[LDA] Hf3TaP4 (P3m1, No. 156), on the lattice of Hf3ZrP4: average DOS within approximately ±0.2 eV of the Fermi level = 0.354 states/eV per atom
[PBEsol] GeSeTe, sheet, +1% biaxial strain in its plane: min. optical phonon freq. at Γ (imag. as negative) = 71.23 cm^-1
[PBEsol] Ca2MgAg4Zn3 (P-4m2, No. 115): atomic volume = 20.2 A^3/atom
[MACE-MPA-0 (machine-learned potential)] ZrTaNb6 (Amm2, No. 38): ΔEf = 0.04 eV per atom
[PBEsol] Hf3TiP4 (P3m1, No. 156): ΔEf = -1.34 eV per atom
[r2SCAN] Mg2AlSi2 (Immm, No. 71), -0.8% uniaxial strain along [010]: a = 3.963 Å, lattice parameter b = 5.501 Å, lattice parameter c = 8.182 Å, volumetric mass density = 2.453 g/cm^3, average nearest-neighbor distance = 2.567 Å, minimum first-shell distance around Al = 2.543 Å
[PET-OMAD-S (machine-learned potential)] CdAg3 (Cmcm, No. 63): atomic volume = 17.3 A^3/atom
[r2SCAN] Li7TaO6 (R3): atomic volume = 9.1 A^3/atom
[PBEsol] TaTi4W5 (P4/mmm, No. 123): incompressibility = 214 GPa
[DD-RSH-CAM] ScZrTaO6 (P42nm): theoretical band gap = 5.85 eV
[PBEsol+D3(BJ)] Cu2Ge2SSe3 (Cmmm): average DOS within approximately ±0.2 eV of the Fermi level = 0.507 states/eV per atom
[r2SCAN] SrCo2O3 (Cmmm, No. 65), +2.25% shear strain between [001] and [010]: average nearest-neighbor distance = 1.982 Å, minimum first-shell distance around Sr = 2.626 Å, first-shell Sr bond distance (max.) = 2.681 Å